Calculated properties

At the PBEsol ΔSCF on r2SCAN+rVV10 geometries level, a surface Ru atom (bonded to 9 Ru, and to Cl of the adsorbate; 1.2 Å below the adsorbate-free surface's top heavy atom) beside intact adsorbed AlMe2Cl on O(2×2)/Ru(0001) surface with hcp-site O at 1/4 ML coverage (coverage 0.99 per nm²) (remark: its lab check passed, but had no case like this) shows a Ru 3d5/2 core-level binding energy (CLBE, Fermi-level reference, aligned to one measured peak) of 279.73 eV and a ΔBE(Ru 3d5/2) vs. the substrate peak of -0.26 eV.
According to r2SCAN ΔSCF on r2SCAN+rVV10 geometries, a surface Ru atom (bonded to 6 Al and 4 Ru, and to 2 C and Co of the adsorbate; 0.3 Å above the adsorbate-free surface's top heavy atom) beside reacted CoCp2 (split into C10H8Co (on Ru) and 2 × H (on Ru)) on pristine RuAl (110) facet (coverage 1.00 per nm²) (remark: its lab check passed, but had no case like this; its calibration, in a metal, may not carry over; other products may be lower) has a Ru 3d5/2 core-level binding energy (CLBE, Fermi-level reference, aligned to one measured peak) of 279.14 eV.